Calculated properties

LDA predicts that monoclinic Sr<sub>2</sub>HfSnO<sub>6</sub> (C2/m) has an E<sub>f</sub> of -3.26 eV atom⁻¹.

r2SCAN+D3(BJ) predicts that hexagonal LaAg<sub>5</sub> (P6/mmm) has an E<sub>f</sub> of -0.15 eV atom⁻¹.

r2SCAN gives SrAu2Al (R-3m) an E<sub>f</sub> of -0.69 eV atom⁻¹.

HSE06 gives In2Zn4YLaMg2 (C222) an E<sub>f</sub> of -0.38 eV atom⁻¹.

HSE06 gives trigonal CsPbO<sub>6</sub>I (P312) an E<sub>f</sub> of -0.72 eV atom⁻¹.

r2SCAN predicts that VRhGa (I4mm) has an E<sub>f</sub> of -0.47 eV atom⁻¹.

r2SCAN predicts that BiInO3 (Pna21) has an E<sub>f</sub> of -1.54 eV atom⁻¹.

WC gives Hf4AlP (I422) an E<sub>f</sub> of -0.72 eV atom⁻¹.

optB88-vdW predicts that InGa3Al2Sb6 (C222) (remark: doubtful: it includes the strain energy of another functional's geometry) has an E<sub>f</sub> of -0.16 eV atom⁻¹.

rev-vdW-DF2 predicts that tetragonal CsBa<sub>2</sub>F<sub>5</sub> (I4/mmm) has an E<sub>f</sub> of -3.59 eV atom⁻¹.

PBEsol predicts that tetragonal Sr<sub>2</sub>RuAgSi<sub>2</sub> (P-4m2) has an E<sub>f</sub> of -0.34 eV atom⁻¹.

r2SCAN gives cubic Be<sub>3</sub>ZnSe<sub>4</sub> (P-43m) an E<sub>f</sub> of -0.89 eV atom⁻¹.

r2SCAN+SOC predicts that tetragonal PdIn<sub>2</sub> (I4/mcm) has an E<sub>f</sub> of -0.44 eV atom⁻¹.

SevenNet-l3i5 (machine-learned potential) predicts that TiAgZnAl (F-43m) has an E<sub>f</sub> of -0.14 eV atom⁻¹.

AM05 predicts that monoclinic CsRbBi<sub>2</sub>S<sub>4</sub> (C2) has an E<sub>f</sub> of -0.84 eV atom⁻¹.

PBEsol predicts that tetragonal WTiGeSi<sub>3</sub> (P4/mmm) has an E<sub>f</sub> of -0.43 eV atom⁻¹.

SevenNet-l3i5 (machine-learned potential) predicts that tetragonal NaCdAsO<sub>4</sub> (I-4) has an E<sub>f</sub> of -1.38 eV atom⁻¹.

optB88-vdW predicts that monoclinic Ag<sub>2</sub>Ge<sub>4</sub>Sb<sub>5</sub>As (Cm) (remark: doubtful: it includes the strain energy of another functional's geometry) has an E<sub>f</sub> of 0.13 eV atom⁻¹.

AM05 gives tetragonal CsKRb<sub>2</sub>Li<sub>4</sub>Te<sub>4</sub> (I4mm) (remark: doubtful: it includes the strain energy of another functional's geometry) an E<sub>f</sub> of -1.04 eV atom⁻¹.

r2SCAN predicts that pyrite-type PdSe<sub>2</sub> has an E<sub>f</sub> of -0.29 eV atom⁻¹.

In the lab, MgTiO3 (geikelite, R-3) shows a formation enthalpy of -1572.8 kJ/mol (298.15 K). r2SCAN+D3(BJ) predicts that LiNbO3-type MgTiO<sub>3</sub> (remark: doubtful: it includes the strain energy of another functional's geometry) has an E<sub>f</sub> of -3.26 eV atom⁻¹.

HSE06 gives HfNbV2C4 (P2/m) (remark: doubtful: it includes the strain energy of another functional's geometry) an E<sub>f</sub> of -0.64 eV atom⁻¹.

PET-OMAD-S (machine-learned potential) predicts that tetragonal Pd<sub>3</sub>AgCu<sub>2</sub> (P4/mmm) has an E<sub>f</sub> of -0.07 eV atom⁻¹.

r2SCAN gives orthorhombic CaMg<sub>2</sub>PdPt (Cmcm) an E<sub>f</sub> of -0.71 eV atom⁻¹.